Computed values

ordered Hg0.5Zn0.5Se0.25Te0.75 (R3m, rhombohedral) by PET-OMAD-S (machine-learned potential) => arithmetic mean of the Voigt and Reuss shear moduli 16.29 GPa, E_VRH 43.71 GPa, elastic stiffness constant C11 70.75 GPa, elastic stiffness constant C12 33.46 GPa, elastic stiffness constant C13 30.89 GPa, elastic stiffness constant C33 82.77 GPa
Ta2VC3 (C2/m, monoclinic), ordered variant in Immm by r²SCAN => volume per atom 10.5 Å3/atom
germanium monoselenide (P63/mmc, hexagonal) by rVV10 => density 5.209 g/cm3, mean NN distance 2.895 Å, a-axis length 3.987 Å, cell length c 7.020 Å, shortest distance between germanium and a neighbouring atom 2.895 Å; vs measured: GeSe (orthorhombic, Pnma): density = 5.529 g/cm³
NaCl-type aluminum antimonide by LDA => density of states N(E) averaged over approximately E_F ± 0.2 eV 0.561 states/eV per atom, average v_F 8.921 10⁵ m/s, ΔE relative to the ZB phase 150.8 meV atom⁻¹
Ni3Zn3GaSb (Amm2, orthorhombic), external pressure of 4 GPa by GGA-PBEsol => maximum first-shell Ga–neighbour separation r_max 2.818 Å, volumetric change -2.926 %
Ta3SnS6 (P63/mcm, hexagonal), -1% isotropic strain within the (0001) plane by GGA-PBE => computed energy gap 0.00 eV
BaBe3O4 (P-62c) by revPBE => m_e* 0.49 m0
TaWO4 (P-421m), -1.5% uniaxial strain along [100] by GGA-PBE => computed energy gap 0.00 eV
Mg6Zn2BN (P4/mmm, tetragonal) by GGA-PBE => computed energy gap 0.00 eV
Ti2MoS4Se2, sheet by PW91 (remark: doubtful: the gap is so narrow that the bands may be crossed or inverted) => computed energy gap 0.06 eV
ordered Cd0.5Zn0.5GeO3 (R3, rhombohedral) by MACE-MPA-0 (machine-learned potential) => compression modulus 97 GPa
wurtzite boron nitride, +0.5% isotropic strain within the (10-10) plane by GGA-PBEsol => strain energy per atom 0.913 meV atom⁻¹, half-trace of the in-plane stress tensor (compression negative) 5.092 GPa
Ba2SnTiO6 (Pmm2, orthorhombic) by GW (G0W0 from PBE) => computed energy gap 3.16 eV
Mn2FeO3 (P-3m1) by RPBE => net magnetic moment μ 0.00 μ_B/atom
elpasolite CLLC by vdW-DF-cx => volume per atom 30.1 Å3/atom
WTaAg2 (Imm2, orthorhombic), external pressure of 6 GPa by SevenNet-0 (machine-learned potential) => volume per atom 16.6 Å3/atom